Simulation summary

Crystal & Symmetry & System & Method & Remark & Result \\
\hline
Rb$_{2}$PbO$_{3}$ & Cmc2$_{1}$ & - & AMSET (on r2SCAN's bands) & - & μ$_{e}$ in the photodiode 18.7 cm²/(V s); hole mobility in the photodiode 0.3 cm²/(V s) \\
Zn$_{2}$Ge$_{3}$O$_{8}$ & P4$_{3}$32 & wavelength: 248, thickness: 2000, diameter: 80, bias: 5, gap: HSE06, bands: semilocal, electron mobility: 70 & a device simulation on DFT inputs & with an input set by hand & μ$_{e}$ in the photodiode 70.0 cm²/(V s) \\
Dy$_{9}$Al$_{5}$S$_{21}$ & R3 & - & AMSET (on r2SCAN's bands) & - & μ$_{e}$ in the photodiode 8.0 cm²/(V s); hole mobility in the photodiode 14.1 cm²/(V s) \\
SrAu$_{2}$GeSe$_{4}$ & I222 & - & AMSET (on HSE06's bands) & - & μ$_{e}$ in the photodiode 24.4 cm²/(V s); hole mobility in the photodiode 18.7 cm²/(V s) \\
NaAgO & I4/mmm & - & AMSET (on r2SCAN's bands) & - & μ$_{e}$ in the photodiode 54.8 cm²/(V s); hole mobility in the photodiode 2.2 cm²/(V s) \\
ScSeBr & Pmmn & - & AMSET (on r2SCAN's bands) & - & μ$_{e}$ in the photodiode 8.6 cm²/(V s); hole mobility in the photodiode 34.6 cm²/(V s) \\
CaGa$_{2}$S$_{4}$ & Cccm & - & AMSET (on r2SCAN's bands) & - & μ$_{e}$ in the photodiode 41.9 cm²/(V s); hole mobility in the photodiode 18.5 cm²/(V s) \\
Rb2S5 & P212121 & - & AMSET (on r2SCAN's bands) & - & μ$_{e}$ in the photodiode 2.2 cm²/(V s); hole mobility in the photodiode 0.4 cm²/(V s) \\
KAgO & I4/mmm & - & AMSET (on r2SCAN's bands) & - & μ$_{e}$ in the photodiode 16.6 cm²/(V s); hole mobility in the photodiode 1.0 cm²/(V s) \\
KIrS$_{2}$ & R-3m & - & AMSET (on HSE06's bands) & - & μ$_{e}$ in the photodiode 106.9 cm²/(V s); hole mobility in the photodiode 22.9 cm²/(V s) \\
Ba$_{3}$Lu$_{4}$O$_{9}$ & R3 & - & AMSET (on r2SCAN's bands) & - & μ$_{e}$ in the photodiode 19.7 cm²/(V s); hole mobility in the photodiode 1.2 cm²/(V s) \\
CaC4O4 & I41/amd & - & AMSET (on r2SCAN's bands) & - & μ$_{e}$ in the photodiode 2.0 cm²/(V s); hole mobility in the photodiode 1.2 cm²/(V s) \\
Cd4TeS3 & I-42m & wavelength: 670, thickness: 2500, diameter: 30, bias: 5, gap: HSE06, bands: semilocal & AMSET (on r2SCAN's bands) & - & μ$_{e}$ in the photodiode 353.7 cm²/(V s); hole mobility in the photodiode 21.0 cm²/(V s) \\
Sb$_{2}$Se$_{3}$ & Pnma & - & AMSET (on r2SCAN's bands) & - & μ$_{e}$ in the photodiode 29.6 cm²/(V s); hole mobility in the photodiode 19.8 cm²/(V s) \\
β-GeS$_{2}$ & P2$_{1}$/c & wavelength: 355, thickness: 2000, diameter: 50, bias: 3, gap: HSE06, bands: semilocal, hole mobility: 10.5 & AMSET (on r2SCAN's bands) & with an input set by hand & μ$_{e}$ in the photodiode 21.1 cm²/(V s) \\
Mg$_{2}$HgTe$_{3}$ & Cc & - & AMSET (on HSE06's bands) & - & μ$_{e}$ in the photodiode 165.5 cm²/(V s); hole mobility in the photodiode 18.3 cm²/(V s) \\